Formula  System  Functional  Remark  Result
melt-quenched amorphous InGaZnO4 (quench rate 270 K/ps)  Ga atom (bonded to 4 O at 1.82 to 1.86 Å), non-defective cell, melt-quench realization 6  LAK on r2SCAN geometries  such values missed their lab check; a learned potential made the glass  nuclear quadrupole coupling constant C_Q of ⁷¹Ga 11.9 MHz
amorphous Ga2O3 (a-Ga2O3)  Ga atom (bonded to 6 O at 1.91 to 2.10 Å), non-defective cell, melt-quench realization 1  LAK on r2SCAN geometries  such values missed their lab check; a learned potential made the glass  nuclear quadrupole coupling constant C_Q of ⁷¹Ga 7.4 MHz
amorphous multicomponent oxide with In, Ga and Zn cations in a mole ratio of 1:3:2  Ga atom (bonded to 4 O; 2.72 Å from the defect) at interstitial H (charge -1; as H on metal; nearest metals In at 1.8 Å, Ga at 2.7 Å, Ga at 2.7 Å, Zn at 2.8 Å and Zn at 2.9 Å)  LAK on r2SCAN geometries  such values missed their lab check; a learned potential made the glass; usually not the lowest form at this charge  nuclear quadrupole coupling constant C_Q of ⁷¹Ga -18.6 MHz
amorphous multicomponent oxide with In, Ga and Zn cations in a mole ratio of 2:3:1  Ga atom (neighbours O at 1.81, 1.86 and 1.88 Å; H at 1.60 Å; nearest metal Zn at 3.06 Å; 1.6 Å from the defect) at an O vacancy holding one H (charge +1; as H on metal; the missing O was bonded to 2 In, 1 Ga and 1 Zn; nearest metals Ga at 1.8 Å, In at 2.1 Å, Zn at 2.5 Å, In at 2.5 Å and In at 3.6 Å)  LAK on r2SCAN geometries  such values missed their lab check; a learned potential made the glass  nuclear quadrupole coupling constant C_Q of ⁷¹Ga -13.7 MHz; EFG asymmetry parameter η 0.86
amorphous multicomponent oxide with In, Ga and Zn cations in a mole ratio of 2:1:1  Ga atom (bonded to 4 O; 2.61 Å from the defect) at an O vacancy holding two H (charge 0; as two H on metals; the missing O was bonded to 2 Ga and 1 Zn; nearest metals Ga at 1.9 Å, Zn at 1.9 Å, Ga at 2.2 Å, Ga at 2.8 Å and In at 3.6 Å)  LAK on r2SCAN geometries  such values missed their lab check; a learned potential made the glass; includes a lasting rearrangement of the glass; the sign means little, as η is near 1  nuclear quadrupole coupling constant C_Q of ⁷¹Ga 15.9 MHz
amorphous multicomponent oxide with In, Ga and Zn cations in a mole ratio of 1:3:6  Ga atom (bonded to 4 O; 1.82 Å from the defect) at an O vacancy (charge +2; the missing O was bonded to 2 Ga and 1 Zn; nearest metals Ga at 1.8 Å, Zn at 2.0 Å, Ga at 2.7 Å, Zn at 3.0 Å and Zn at 3.5 Å)  LAK on r2SCAN geometries  such values missed their lab check; a learned potential made the glass; includes a lasting rearrangement of the glass  nuclear quadrupole coupling constant C_Q of ⁷¹Ga -22.3 MHz
amorphous multicomponent oxide with In, Ga and Zn cations in a mole ratio of 3:1:2  Ga atom (bonded to 4 O at 1.82 to 1.93 Å), non-defective cell, melt-quench realization 5  HSE06 on r2SCAN geometries  such values missed their lab check; a learned potential made the glass; the sign means little, as η is near 1  nuclear quadrupole coupling constant C_Q of ⁷¹Ga 16.7 MHz